A surface Ru atom (bonded to O and 9 Ru, and to Cl of the adsorbate; 1.1 Å below the adsorbate-free surface's top heavy atom; one of 2 alike) beside reacted MoCl5 (split into Cl4Mo (on Ru) and Cl (on Ru)) on Ru(0001) with one hcp-bound O atom per four top-layer Ru atoms (2×2 periodicity) (adsorbate coverage of 0.99 per nm²) was studied in RPBE ΔSCF on r²SCAN+rVV10 geometries (remark: its lab check passed, but had no case like this; other products may be lower), where its Ru 3d5/2 binding energy (referenced to the Fermi level, calibrated to one measured line) equals 280.17 eV and its ΔBE(Ru 3d5/2) vs. the substrate peak equals 0.18 eV.
A surface Ru atom (bonded to 6 Al and 4 Ru, and to Cl of the adsorbate; level with the adsorbate-free surface's top heavy atom; one of 3 alike) beside reacted MoOCl4 (split into Cl3MoO (on Al and Ru) and Cl (on Al and Ru)) on clean RuAl(110) slab (adsorbate coverage of 1.00 per nm²) was studied in PBEsol ΔSCF on r²SCAN+rVV10 geometries (remark: its lab check passed, but had no case like this; its calibration, in a metal, may not carry over; other products may be lower), where its Ru 3d5/2 binding energy (referenced to the Fermi level, calibrated to one measured line) equals 278.65 eV.